G0W0@ωB97X-D3(BJ)//ωB97X-D3(BJ) predicts that gaseous TiH2Cl (name: chlorodihydridotitanium) (remark: not checked against measurements) has a binding energy of the occupied level numbered 1 from the HOMO, degenerate sets counted once of 9.3 eV, a binding energy of the occupied level numbered 2 from the HOMO, degenerate sets counted once of 11.0 eV, a binding energy of the occupied level numbered 3 from the HOMO, degenerate sets counted once of 11.6 eV, a binding energy of the occupied level numbered 4 from the HOMO, degenerate sets counted once of 11.7 eV, a binding energy of the occupied level numbered 5 from the HOMO, degenerate sets counted once of 12.3 eV and a binding energy of the occupied level numbered 6 from the HOMO, degenerate sets counted once of 13.3 eV.